According to rev-vdW-DF2, the HfSi(210) surface step from HfF4* + H* to HfF3* + HF* (reaction on the Si-terminated slab, bulk cell b < c < a) has a breaking Hf-F bond distance at the TS of 4.64 Å, a F-H bond length in the transition state (forming bond) of 0.95 Å, a ν‡ (magnitude of the imaginary frequency, fixed slab) of 46 cm⁻¹, a Q_ads^TS (Bader, net) of -0.16 e and a zero-point energy contribution to the forward activation barrier of 0.04 eV.
According to rev-vdW-DF2, the reaction Al(dmap)* → Al* + dmap* on Al-terminated NiAl(100) (dmap: 1-dimethylamino-2-propoxide) (remark: this method puts whole depositions too far uphill) has a reaction energy with each species adsorbed separately of -0.33 eV.